First-principles data

Calculations on a C atom (in a molecule with no bond to the surface; bonded to 2 H and 2 C; one of 2 alike) of intact adsorbed Ru(EtCp)2 on clean (100)-oriented MgO surface (surface coverage 0.71 nm⁻²) with r²SCAN on r²SCAN+rVV10 geometries yield a Bader charge on C in the ground state of 0.22 e, a Bader charge of C with the core hole (hole charge included) of -1.07 e and a Bader electron gain ΔN of the adsorbate in response to core ionization (overestimates the transferred charge) of 0.07. Calculations on a C atom (bonded to 2 C and O) of intact adsorbed hexafluoroacetylacetone (enol) on adsorbate-free β-Ga2O3(010) (surface coverage 0.73 nm⁻²) with r²SCAN on r²SCAN+rVV10 geometries (remark: the surface is metastable, as it has a lower form; at best metastable, as a reacted form is lower; a bond of the surface opens) yield a Bader charge on C in the ground state of 0.38 e, a Bader charge of C with the core hole (hole charge included) of -0.56 e and a Bader electron gain ΔN of the adsorbate in response to core ionization (overestimates the transferred charge) of 0.26. Calculations on a C atom (bonded to 3 H and Ga, and to Al of the surface; C-Ga 2.00 Å, C-surface Al 2.13 Å) of intact adsorbed GaMe3 on AlN(0001) slab with three F adatoms per four first-layer Al atoms (surface coverage 1.00 nm⁻²) with r²SCAN on r²SCAN+rVV10 geometries (remark: the slab has an unscreened polarization field; at best metastable, as a reacted form is lower; a bond of the surface opens) yield a Bader charge on C in the ground state of -0.91 e, a Bader charge of C with the core hole (hole charge included) of -1.48 e and a Bader electron gain ΔN of the adsorbate in response to core ionization (overestimates the transferred charge) of 0.17. With r²SCAN on r²SCAN+rVV10 geometries, we obtain for a C atom (in C6MoO5; bonded to Mo, and to 3 Al of the surface) of reacted Mo(CO)6 (split into C6MoO5 (on Al) and O (on Al)) on bare (111)-oriented aluminum surface (surface coverage 0.91 nm⁻²) (remark: other products may be lower) a Bader charge on C in the ground state of -2.46 e, a Bader charge of C with the core hole (hole charge included) of -2.27 e and a Bader electron gain ΔN of the adsorbate in response to core ionization (overestimates the transferred charge) of 0.77.